Calculated properties

Q: What does GGA-PBEsol give for a (11-20)-oriented surface of rhombohedral AlAsGaN (R3m) (film 3.6 angstroms in thickness)?
A: The electron affinity is 3.6 eV.

Q: What does PET-OMat-S (machine-learned potential) give for a (010)-oriented surface of orthorhombic Ir-Cu-Al compound IrCu2Al3 (Cmmm) (film 18.8 angstroms in thickness)?
A: The surface energy is 1.1 J/m².

Q: What does GGA-PBEsol give for a neutral vacancy on the Hf sublattice (4-fold site) in tetragonal hafnium germanide (Hf3Ge2) (P4/mbm) (30-atom supercell)?
A: The mean outward shift of the defect site's first shell of neighbours is -0.033 Å and the largest shift of a host atom is 0.179 Å.

Q: What does GGA-PBEsol give for tetragonal BaNbO6PbZr (I4/mmm)?
A: The density is 7.467 g/cm³, the mean distance to the nearest neighbour is 2.200 Å, the lattice constant a is 5.816 Å, the lattice constant c is 16.43 Å, the mean distance from Nb to its 6 nearest neighbours is 2.017 Å and the mean distance from Zr to its 6 nearest neighbours is 2.094 Å.